Computed values

formula & case & functional & remark & highest harmonic wavenumber of H [cm-1] & Bader charge of H [e] \\
\hline
interstitial hydrogen in low-density amorphous InGaZnO$_4$ (4.75 g/cm³) & charge -1, with H bonded to In at 1.75 Å, and 2.77 Å from the nearest O & DFT-r2SCAN & a learned potential made the glass; this method's wavenumbers just missed their lab check & 1660 & -0.38 \\
hydrogen interstitial in a-In$_2$O$_3$ & charge -1, with H bonded to In at 1.82 Å, In at 2.03 Å, and 2.37 Å from the nearest O & DFT-r2SCAN & a learned potential made the glass; this method's wavenumbers just missed their lab check & 1557 & -0.44 \\
interstitial H in amorphous In-Ga-O with an In/Ga atomic ratio of 1/5 & charge -1, with H bonded to Ga at 1.52 Å, In at 2.30 Å, and 2.19 Å from the nearest O & DFT-r2SCAN & a learned potential made the glass; this method's wavenumbers just missed their lab check & 2116 & -0.39 \\
substitutional H on an O site in amorphous indium zinc oxide (In/Zn = 1/3) & charge +1, with H bonded to Zn at 1.75 Å, In at 1.93 Å, and 2.72 Å from the nearest O & DFT-r2SCAN & a learned potential made the glass; this method's wavenumbers just missed their lab check & 1321 & -0.46 \\
an O vacancy holding one H in amorphous In-Ga-Zn oxide (In:Ga:Zn = 1:3:2) & charge -1, with H bonded to Ga at 1.60 Å, In at 2.00 Å, and 2.51 Å from the nearest O & DFT-r2SCAN & a learned potential made the glass; this method's wavenumbers just missed their lab check & 1775 & -0.47 \\
H_i defect in amorphous In-Ga-Zn oxide, cation ratio In:Ga:Zn = 3:1:1 & charge -1, with H bonded to Zn at 1.92 Å, In at 1.95 Å, In at 2.11 Å, and 2.39 Å from the nearest O & DFT-r2SCAN & a learned potential made the glass; this method's wavenumbers just missed their lab check & 1172 & -0.47 \\
substitutional H on an O site in amorphous indium gallium oxide (In/Ga = 1/2) & charge -1, with H bonded to In at 1.77 Å, In at 2.10 Å, and 2.48 Å from the nearest O & DFT-r2SCAN & a learned potential made the glass; this method's wavenumbers just missed their lab check & 1618 & -0.45 \\
substitutional H on an O site in amorphous gallium zinc oxide (Ga/Zn = 5/1) & charge -1, with H bonded to Ga at 1.62 Å, Zn at 1.79 Å, and 2.56 Å from the nearest O & DFT-r2SCAN & a learned potential made the glass; this method's wavenumbers just missed their lab check & 1786 & -0.45 \\
H_i defect in amorphous In-Ga-Zn oxide, cation ratio In:Ga:Zn = 10:1:1 & charge -1, with H bonded to In at 1.86 Å, In at 2.24 Å, and 2.53 Å from the nearest O & DFT-r2SCAN & a learned potential made the glass; this method's wavenumbers just missed their lab check & 1397 & -0.48 \\
substitutional H on an O site in amorphous indium zinc oxide (In/Zn = 1/1) & charge +1, with H bonded to In at 1.93 Å, In at 1.96 Å, and 2.72 Å from the nearest O & DFT-r2SCAN & a learned potential made the glass; this method's wavenumbers just missed their lab check & 1407 & -0.46 \\
H_i defect in amorphous In-Ga-Zn oxide, cation ratio In:Ga:Zn = 1:3:6 & charge -1, with H bonded to Zn at 1.56 Å, and 2.62 Å from the nearest O & DFT-r2SCAN & a learned potential made the glass; this method's wavenumbers just missed their lab check & 1759 & -0.41 \\
H_i defect in amorphous In-Ga-Zn oxide, cation ratio In:Ga:Zn = 1:2:1 & charge -1, with H bonded to Zn at 1.82 Å, In at 1.90 Å, and 2.48 Å from the nearest O & DFT-r2SCAN & a learned potential made the glass; this method's wavenumbers just missed their lab check & 1280 & -0.45 \\